transition-state theory on rev-vdW-DF2//r²SCAN+rVV10 (no better than guessing on published processes) run on adsorbate-free Ru(0001) against model SiOCH (methylated a-SiO₂, 2.8 Si-bound CH₃ and 1.4 OH per square nanometre), initial uptake of dicarbonyl(cyclopentadienyl)(ethyl)ruthenium after the inhibitor acetic acid (100 Pa; a layer with a one-molecule gap in each cell wherever it stays, which leaves SiOCH with none), precursor at 10 Pa (remark: this method missed its lab check on sticking probabilities; first steps on ideal surfaces, not a film's selectivity; one patch of a glass that a learned potential made; the slab may have a lower form; this approach missed its lab check on selectivity; uptake on Ru(0001) is rough) finished: log10(R_Ru(0001)/R_SiOCH) for uptake at 150 °C = -2.5, log10(R_Ru(0001)/R_SiOCH) for uptake at 250 °C = -3.1, log10(R_Ru(0001)/R_SiOCH) for uptake at 350 °C = -3.2